SrRuTeO₆ (P312, trigonal), -2.4% uniaxial deformation along [0001]
functional: LDA
magnetic moment: 0.22 μB per atom

Nb₃Co (Pm3̄n, cubic), constrained to the Nb₃Rh lattice
functional: GGA-PBEsol
magnetic moment: 0.00 μB per atom

ZrCrAu₈ (P4/m, tetragonal), constrained to the ZrTiAu₈ lattice
functional: r²SCAN
magnetic moment: 0.36 μB per atom

Mn2AlSi (Immm)
functional: optB88-vdW+SOC
magnetic moment: 0.96 μB per atom

Rh2Ni3 (Immm)
functional: HSE03
remark: doubtful: the cell isn't fully relaxed
magnetic moment: 0.98 μB per atom

V3MoSe2Te6 (P3m1), on the lattice of W3MoSe2Te6
functional: HSE06
magnetic moment: 0.26 μB per atom

CrAlS₃ (Cmc2₁, orthorhombic)
functional: PBEsol+SOC
magnetic moment: 0.60 μB per atom

CrRh₃ (Pm3̄m, cubic)
functional: GGA-PBEsol
magnetic moment: 0.29 μB per atom

CdHgVO₄ (Cm, monoclinic)
functional: GGA-PBEsol
magnetic moment: 0.14 μB per atom

Mn₃Si (Pm3̄n, cubic)
functional: HSE06
magnetic moment: 3.00 μB per atom

LaTiO (P4/nmm, tetragonal)
functional: HSE06
magnetic moment: 0.35 μB per atom

TiCo₅ (Cmmm, orthorhombic)
functional: SOGGA11
magnetic moment: 0.87 μB per atom